First-principles data

At the r2SCAN on r2SCAN+rVV10 geometries level, a surface Zr atom (bonded to 6 O, and to O of the adsorbate; 1.0 Å below the adsorbate-free surface's top heavy atom) beside the adsorbed product of the step O-H* + AlMe2(OiPr) → O-AlMe(OiPr)* + CH4 on hydroxylated monoclinic ZrO2(001), with 7.5 bridging OH per nm² (coverage 0.93 per nm²) (remark: the product may have lower forms) shows a ground-state QTAIM charge of Zr of 2.67 e and a q_Bader(Zr) with the core hole (hole charge included) of 2.72 e.